When In on Al's site in α-Al2O3 (R-3c) (charge +1, spin 1/2, about C1 symmetry, nucleus: Al with 6 O at 1.82 to 1.96 Å, 1.95 Å from the atom with the most spin) is calculated with HSE (remark: the isotropic part lacks core polarization), the ²⁷Al principal hyperfine constant Aii (smallest in magnitude) is -9.23 MHz, the ²⁷Al principal hyperfine constant Aii (middle in magnitude) is -11.3 MHz and the ²⁷Al principal hyperfine constant Aii (largest in magnitude) is -11.5 MHz.